Simulation summary

When the ligand transfer F* + HBr → Br* + HF, which hands Br to a top Hf atom (originally bonded to 5 F and 3 O) on fluorinated monoclinic HfO2(-111), with 18.3 F per nm² (1.31 nm² cell) is calculated with ωB97M-V//r2SCAN+rVV10 (remark: r2SCAN+rVV10 missed its lab check on barriers; a higher saddle may lie on the way; a lower path may exist; a surface atom is also pulled from its site; other bonds change too; the product has a lower form; the saddle covers only part of the step; the starting site has a lower form; the surface is metastable, as it has a lower form), the overall activation barrier including product desorption (maximum energy increase from any state to a subsequent one) is 1.52 eV.